Calculated properties

HSE06 on r²SCAN geometries run on amorphous indium gallium zinc oxide with an atomic ratio of In:Ga:Zn = 2:1:1, In atom (bonded to 5 O; 2.60 Å from the defect) at interstitial H (charge -1; as H on metal; nearest metals Ga at 1.6 Å, In at 2.6 Å, Ga at 2.7 Å, Zn at 2.7 Å and Ga at 2.8 Å) (remark: such values missed their lab check, which had only other elements; a learned potential made the glass; usually not the lowest form at this charge) finished: quadrupole coupling C_Q of ¹¹⁵In = -283 MHz
r²SCAN+rVV10 run on H-terminated Ge(100)-(2×1) (one H per dimer atom), etch step (*Ge)2(*GeH)Ge• + NF3(g) → (*Ge)2(*GeH)GeF + NF2(g) (the dangling bond taking F from NF3), A_cell = 1.28 nm² finished: zero-point correction to the activation barrier (from the adsorbed state) = -0.05 eV, zero-point correction to the transition-state energy (relative to the separated reactants) = -0.04 eV, zero-point correction to the adsorption energy before reaction = 0.01 eV, zero-point correction to the reaction energy (from the separated reactants to the separated products) = -0.05 eV
r²SCAN on HSE06 geometries run on wurtzite gallium mononitride, Mn substituting for Ga neighboring In substituting for Ga, charge -1, spin 5/2, about Cs symmetry, nucleus: In with 4 N at 2.08 to 2.11 Å, part of the defect, 3.21 Å from the atom with the most spin finished: quadrupole coupling eQVzz/h of ¹¹⁵In = -70.5 MHz, net spin on the atom (in its Voronoi cell) = 0.008 electrons
r2SCAN run on an O vacancy with added NH near the interface of monoclinic HfO2(001) on amorphous SiO2, 0.2 Å into the monoclinic HfO2 from interface 1 (remark: one site in one model; the defect moves or rebonds away from this site; not checked against measurements) finished: binding energy (positive if bound) relative to a free NH radical (Fermi level at the VBM of monoclinic HfO2) = 0.15 eV, binding energy (positive if bound) relative to a free NH radical (Fermi level at mid-gap of monoclinic HfO2) = 4.63 eV